First-principles data

* Zn6SeTe5 (No. 6): GW (G0W0 from HSE06) theoretical largest energy gap near the Fermi level 2.198 eV, theoretical E_LUMO − E_HOMO 2.198 eV
* Ni6In2SnSb (11-20) (No. 187), 4.1 Å film: r²SCAN electronic density of states near the Fermi level (within about 0.2 eV) 0.794 states/eV per atom
* RaSr3S4 (Cmmm), Na substituting for Sr (site 1 of 2), 1 in 12: SCAN+rVV10 (remark: doubtful: the moment doesn't fit the electron count, so bands are partly filled on this k-mesh) total spin moment ms of the cell 0.880 μB, max. atomic spin moment ms 0.090 μB
* γ-InSe, Fe atom occupying a Se lattice site (site 1 of 2), 1 in 14: r2SCAN+rVV10 ΔE_sub 4.2 eV
* CrN (11-20) (No. 194), 5.3 Å film: PBEsol net magnetic moment μ 0.2 μB per atom
* Hf2IrPd, (001) film, about 9 Å thick (on the ordered crystal's own axes), with Rh for the outermost Ir: PBEsol mean nearest-neighbor separation 2.664 Å, height difference Δz between the highest and lowest atoms 6.630 Å, first-neighbor distance from a substitutional site to the film's host atoms 2.625 Å
* TlTaSe3 (001) (No. 62), 14.7 Å film: HSE06 mean nearest-neighbor separation 2.593 Å, vertical distance between the film's topmost and bottommost nuclei 14.23 Å, minimum interatomic distance 2.358 Å
* HfZrMoZn (110) (No. 99), 7.1 Å film: HSE06 vacuum work function 4.3 eV
* La6RhSn2 (P31m): r²SCAN electronic density of states near the Fermi level (within about 0.4 eV) 1.189 states/eV per atom
* Sc2PTe2 (No. 166), 2D sheet, 1 layer: r2SCAN-L vacuum work function 5.6 eV
* calcite-type FeBO3, neutral antisite B on the Fe sublattice, 40-atom cell: mTASK total spin moment ms of the cell 5 μB, max. atomic spin moment ms 4.318 μB
* KInTe2 (No. 140): r2SCAN+rVV10 theoretical largest energy gap near the Fermi level 1.305 eV, theoretical E_LUMO − E_HOMO 1.305 eV
* Zr3Pd2Zn7 (C2/m): HSE06 electronic density of states near the Fermi level (within about 0.4 eV) 0.691 states/eV per atom
* ScI3 (No. 148), 2D sheet, 2 layers: MACE-MPA-0+D3(BJ) (machine-learned potential) cleavage energy Ecl 0.3 J m⁻²
* BaCoO2 (No. 152), neutral interstitial H atom, 36-atom cell, from the pure elements: PBEsol E_f -0.4 eV
* MnS2 (No. 186), 2D sheet, 4 layers: r2SCAN+rVV10 cleavage energy Ecl 0.3 J m⁻²
* Au5Ag6Cu (No. 71), neutral missing Au atom (site 3 of 3), 36-atom cell: r²SCAN electronic density of states near the Fermi level (within about 0.4 eV) 0.261 states/eV per atom
* VPtSe3Te (No. 6), 2D sheet, 1 layer: HSE06+D3(BJ) max. atomic spin moment ms 1.341 μB
* Ga2AlN2As (100) (No. 44), 3.4 Å film: r²SCAN mean nearest-neighbor separation 1.924 Å, vertical distance between the film's topmost and bottommost nuclei 5.731 Å, minimum interatomic distance 1.796 Å
* InAsS3, Si atom occupying an As lattice site in a sheet, 1 in 4: LDA (remark: doubtful) vacuum work function 5.4 eV
* SnGe2 (001) (No. 74), 6.0 Å film, hydrogen-capped: r2SCAN+rVV10 theoretical band gap 1.0 eV
* CuTiGe (Pnma), (010) surface, 3.8 Å film: LDA electronic density of states near the Fermi level (within about 0.2 eV) 0.960 states/eV per atom
* Ir2Rh, slab model of the (001) surface, about 11 Å thick, with Au for the outermost Rh: PBEsol vacuum work function 5.6 eV
* TlSe-type In0.5Ga0.5Te, Fe atom occupying a Ga lattice site, 1 in 8: HSE06 (remark: doubtful) theoretical largest energy gap near the Fermi level 0.723 eV, theoretical E_LUMO − E_HOMO 0.376 eV, total spin moment ms of the cell 3 μB